According to HSE, Cd2TaNbO6 (P3) has a calculated band gap E$_g$ of 3.0 eV.
At the r²SCAN level, Hf18Rh2Bi7 (P-62m) shows a calculated density of 13.52 g/cm³, an energy above the convex hull of competing phases of 25 meV per atom, a cohesive energy E$_c$ of 5.58 eV/atom and a N(E$_F$) of 0.41 per eV per atom.
According to r²SCAN, ZnCo3S4 (I-42m) has a calculated density of 4.18 g/cm³, an energy above the convex hull of competing phases of 18 meV per atom and a cohesive energy E$_c$ of 4.04 eV/atom.
According to GGA-PBEsol, a (11-21) slab of hexagonal TaCrGe (P-62m, no. 189) (no spin) has a surface energy of 2.4 J/m2.